First-principles data

Formula  Space group  Case  Theory  Remark  Result
OH-terminated α-cristobalite SiO2(101) with 4.9 single Si-OH groups per nm²  -  band of the antisymmetric C-H stretch of CH3 bonded to N (the lower in wavenumber of 2 such; 2 modes per cell) at the reacting site before the step O-Hf(C5H5)(NMe2)(OH)* + H2O → O-Hf(C5H5)(OH)2* + HNMe2 (earlier: HfCp(NMe2)3 binds at O-H and loses NMe2 as HNMe2, then H2O replaces the grafted group's NMe2 with OH, releasing HNMe2), cell area 1.6 nm²  r2SCAN+rVV10  such values missed their lab check in r2SCAN+rVV10  mean harmonic wavenumber weighted by IR intensity 2992 cm^-1; anharmonic wavenumber ν̃_anh (Morse approximation) 2864 cm^-1; harmonic vibrational frequency upon H-to-D isotopic substitution 2215 cm^-1
ferroelectric orthorhombic hafnium dioxide  -  H_i–Sr_Hf center, charge -1, C1 symmetry, local vibrational mode: the highest of 3, mainly a stretch of O-H  HSE06 at r2SCAN's lattice  the structure may be metastable in r2SCAN  harmonic vibrational frequency 3664 cm^-1
bare Co(0001)  -  band of the Co-S stretch of S bonded to C and three Co (mixed with the motion of the slab's own bonds; the lower in wavenumber of 2 such; one mode per cell) at the reacting site after the step EtSH → SEt* + H* (EtSH dissociates at a bond to H), 0.8 nm² cell  DFT-PBEsol  such values missed their lab check in r2SCAN+rVV10; the product may have lower forms  harmonic frequency 343 cm^-1
β-Si3N4(10-10) (NH2: 4.5 nm⁻², NH: 4.5 nm⁻²)  -  band of the rock of NH2 bonded to Si (the lower in wavenumber of 2 such; one mode per cell) at the reacting site after the step N-H* + Hf(NMe2)4 → N-Hf(NMe2)3* + HNMe2, cell area 1.3 nm²  r2SCAN+rVV10  such values missed their lab check in r2SCAN+rVV10; the product may have lower forms  harmonic frequency 853 cm^-1; harmonic vibrational frequency upon H-to-D isotopic substitution 697 cm^-1
zinc-blende gallium(III) arsenide  -  V_As–B_Ga center, charge +1, Cs symmetry, local vibrational mode: the highest of 3  DFT (r2SCAN)  -  harmonic vibrational frequency 613 cm^-1; vibrational wavenumber in the harmonic approximation using a cell with 64 sites and a single k point 621 cm^-1; harmonic wavenumber ν̃ after ¹¹B → ¹⁰B isotope substitution of the defect boron atom 641 cm^-1
amorphous InGaZnO4 surface model (OH coverage = 6.9 nm⁻²)  -  band of the antisymmetric C-H stretch of CH3 bonded to Sn (4 modes per cell) at the reacting site after the step O-SnMe3* + H2O → O-SnMe2(OH)* + CH4 (earlier: SnMe4 binds at O-H and loses Me as CH4), cell area 1.2 nm²  DFT-PBEsol  such values missed their lab check in r2SCAN+rVV10; one small patch, and a learned potential made the glass; another conformer than in r2SCAN+rVV10; the product may have lower forms  mean harmonic wavenumber weighted by IR intensity 3056 cm^-1
Ru(0001) (clean)  -  band of the umbrella of CH3 bonded to Si (2 modes per cell) at the reacting site after the step SiMe3* → SiMe2* + Me* (earlier: SiMe3(NMe2) dissociates at its bond to NMe2), cell area 1.0 nm²  DFT-PBEsol  such values missed their lab check in r2SCAN+rVV10; the product may have lower forms  mean harmonic wavenumber weighted by IR intensity 1195 cm^-1
hexagonal lanthanum(III) oxide  #164  Si_La–N_O center, charge +2, at a 4-fold site of O, C1 symmetry, local vibrational mode: the 2nd highest of 5, shared by the defect's N and Si  DFT (r2SCAN)  its lab check passed, but had no case like this  harmonic vibrational frequency 854 cm^-1; harmonic vibrational frequency with silicon-30 substituted for the defect's silicon-28 atom 849 cm^-1; harmonic wavenumber after ¹⁴N → ¹⁵N isotopic substitution at the defect N atom 840 cm^-1
wurtzite GaN  P63mc  Mn on Ga's site next to interstitial N, charge -1, Cs symmetry, local vibrational mode: the 2nd highest of 3  DFT (r2SCAN)  may lie within the host's longitudinal optical band  harmonic vibrational frequency 786 cm^-1; harmonic wavenumber after ¹⁴N → ¹⁵N isotopic substitution at the defect N atom 776 cm^-1; vibrational frequency in the harmonic approximation with an N at 1.43 Å from the defect's N labeled as ¹⁵N rather than ¹⁴N 776 cm^-1
clean Si(001)-(2×1) surface  -  band of the scissor of SiH2 bonded to Cl and Ge (one mode per cell) at the reacting site after the step SiH3Cl(g) → SiH2Cl* + H* (at neighbouring atoms of two dimers in one row (bare Si and bare Ge)), cell area 2.4 nm²  r2SCAN+rVV10  the product may have lower forms  harmonic frequency 930 cm^-1; harmonic vibrational frequency upon H-to-D isotopic substitution 674 cm^-1
hydroxylated alpha-Al2O3 (0001) carrying 15.3 × 10¹⁴ bridging OH/cm²  -  band of the bend of OH bonded to two Al and Ti (the 2nd highest in wavenumber of 4 such; one mode per cell) at the reacting site after the step O-SiMe3* + TiCl4 → O-TiCl3* + SiMe3Cl (earlier: SiMe3(NMe2) binds at O-H and loses NMe2 as HNMe2), cell area 1.4 nm²  r2SCAN+rVV10  such values missed their lab check in r2SCAN+rVV10; the product may have lower forms  harmonic frequency 1097 cm^-1; harmonic vibrational frequency upon H-to-D isotopic substitution 818 cm^-1
zinc-blende indium(III) phosphide  -  P_In–Cd_In center, charge -1, C1 symmetry, local vibrational mode: the 6th highest of 10, mostly of atoms other than the defect's P, in a phonon gap  DFT (r2SCAN)  its lab check passed, but had no case like this  harmonic vibrational frequency 268 cm^-1